[r2SCAN+rVV10] Si3≡Si• dangling bond near the Si2N2O/Si(001) interface, 1.0 Å into the Si from interface 2, total charge 0, reaction: Si• + HF → Si-F + H (remark: one path at one site in one model; a route with other bond changes is lower; the released atom ends up bonded, not free; not checked against measurements): energy barrier from the initial state to the transition state = 1.05 eV, reverse activation energy = 1.63 eV
[ωB97X-D3(BJ)] gaseous [(CuH)2]⁺, doublet, rearranged, cation of: copper monohydride dimer: zero-point vibrational energy = 0.325 eV